crystal; case; theory; remark; isotropic part of the zinc-67 hyperfine coupling [MHz]; Zn-67 anisotropic HFCC A_dip (A∥ = A_iso + 2A_dip) [MHz]
ZnO; oxygen-site nitrogen neighboring oxygen-site nitrogen, charge +1, spin 1/2, about C1 symmetry, nucleus: Zn with 3 O at 1.91 to 1.93 Å and 1 N at 2.10 Å, 2.1 Å from the atom with the most spin; r2SCAN on HSE06 geometries; "this charge is never the stable one; the isotropic part lacks core polarization"; 19.3; 3.03